{"compound": "cubic SnPd₂Cu", "space_group": "Fm-3m", "method": "DFT-PBEsol", "formation energy [eV/atom]": -0.4}
{"compound": "cubic NbGaF₆", "space_group": "Fm-3m", "method": "N12", "formation energy [eV/atom]": -2.9}
{"compound": "tetragonal TiScO", "space_group": "P4/nmm", "method": "rVV10", "formation energy [eV/atom]": -2.1}
{"compound": "Li2RbPS4", "space_group": "I-42m", "method": "vdW-DF-C09", "formation energy [eV/atom]": -1.2}
{"compound": "Ba2TaS2Se2", "space_group": "I4/mmm", "method": "rMS-RPBEl", "formation energy [eV/atom]": -1.6}
{"compound": "tetragonal Al₂S₂Te", "space_group": "I4₁md", "method": "DFT-r2SCAN", "formation energy [eV/atom]": -1.1}
{"compound": "hexagonal CsBC", "space_group": "P6₃/mmc", "method": "WC", "formation energy [eV/atom]": 0.7}
{"compound": "orthorhombic Ta₃B₄", "space_group": "Immm", "method": "RPA@r2SCAN", "formation energy [eV/atom]": -0.8}
{"compound": "tetragonal ZrGeO₄ (zirconium orthogermanate)", "space_group": "I-4m2", "method": "DFT-r2SCAN", "formation energy [eV/atom]": -2.7}
{"compound": "LaPtGaN", "space_group": "P4/nmm", "method": "DFT (LDA)", "formation energy [eV/atom]": -1.2}
{"compound": "rhombohedral In₄CdP₄Se", "space_group": "R3m", "method": "WC", "remark": "doubtful: it includes the strain energy of another functional's geometry", "formation energy [eV/atom]": -0.3}
{"compound": "Sr6Pb2SO", "space_group": "Fm-3m", "method": "SOGGA11", "formation energy [eV/atom]": -1.2}
{"compound": "rhombohedral GaLuCO", "space_group": "R-3m", "method": "r2SCAN-L", "remark": "doubtful: it includes the strain energy of another functional's geometry", "formation energy [eV/atom]": -1.5}
{"compound": "Mg2S3O", "space_group": "P21", "method": "r2SCAN+D3(BJ)-ATM", "formation energy [eV/atom]": -1.3}
{"compound": "monoclinic CoCuS₂", "space_group": "P2₁/m", "method": "DFT-PBEsol", "formation energy [eV/atom]": -0.4}
{"compound": "CsTlSe", "space_group": "C2/m", "method": "r2SCAN+D4", "remark": "doubtful: it includes the strain energy of another functional's geometry", "formation energy [eV/atom]": -0.9}
{"compound": "tetragonal LiGaTe₂ (lithium gallium ditelluride)", "space_group": "I4/mcm", "method": "SCAN", "remark": "doubtful: it includes the strain energy of another functional's geometry", "formation energy [eV/atom]": -0.6}
{"compound": "orthorhombic Ru₃Mo", "space_group": "Pmmn", "method": "MS-PBEl", "remark": "doubtful: it includes the strain energy of another functional's geometry", "formation energy [eV/atom]": 0.0}
{"compound": "tetragonal WBaS₄", "space_group": "I4₁/a", "method": "vdW-DF3-opt1", "formation energy [eV/atom]": -1.2}
{"compound": "SrCaCl4", "space_group": "P4/mmm", "system": "1 + 1 superlattice", "method": "DFT-PBEsol", "formation energy [eV/atom]": -2.5}
{"compound": "CuInSb", "space_group": "P4/nmm", "method": "OFR2", "formation energy [eV/atom]": 0.0}
{"compound": "tetragonal AlNb₂Zr", "space_group": "P4/mmm", "method": "DFT-r2SCAN", "formation energy [eV/atom]": -0.1}
{"compound": "tetragonal Pt₅V", "space_group": "P4/mmm", "method": "r2SCAN+rVV10", "remark": "doubtful: it includes the strain energy of another functional's geometry", "formation energy [eV/atom]": -0.3}
{"compound": "tetragonal Pt₃Ir₅", "space_group": "P4/mmm", "method": "SevenNet-l3i5 (machine-learned potential)", "formation energy [eV/atom]": 0.0}